Calculated properties

The Na_Mg defect in Mg1 O4 V2 in I4_1/amd, #141 (site fraction 1/4) was studied in r2SCAN (remark: not the ground state), where its lattice constant a equals 5.958 Å, its lattice constant c equals 8.419 Å, its mean distance from the doped site to its 4 nearest neighbours equals 2.113 Å and its change in volume per atom equals 1.192 %.
Within MS-PBEl, Sr substituting for Lu in LuCuO2 in P63/mmc (1 in 8) is found to have a net spin moment of the cell of 1.001 μB and a largest spin moment on one atom of 0.136 μB.
Within r2SCAN+SOC, the (10-10) facet of Al2 Ga3 Y1 in P-3m1, #164 (film thickness 15.7 Å) is found to have a work function of 4.20 eV.
LaSnO in P4/nmm was studied in r2SCAN, where its density of states within about 0.4 eV of the Fermi level equals 0.240 states/eV per atom.
Within SCAN+rVV10, the Ba_Na defect in sodium hexafluorobismuthate in R-3, #148 (site fraction 1/4) (remark: doubtful: the moment doesn't fit the electron count, so bands are partly filled on this k-mesh) is found to have a net spin moment of the cell of 0.530 μB and a largest spin moment on one atom of 0.044 μB.
Ag7Al3 in P-1 was studied in HSE12s, where its density of states within about 0.4 eV of the Fermi level equals 0.231 states/eV per atom.
Within SevenNet-0 (machine-learned potential), the (110) facet of Mg1 Sr2 Zn1 in Fm-3m, #225 (film thickness 5.6 Å) is found to have a surface energy of 0.21 J/m².
Within r2SCAN, a neutral C vacancy in V2W3CN4 in P3m1 (40-atom cell) (remark: doubtful: the average over energy may be far from the value at the Fermi level itself, and can even change the other way) is found to have a density of states within about 0.4 eV of the Fermi level of 0.444 states/eV per atom.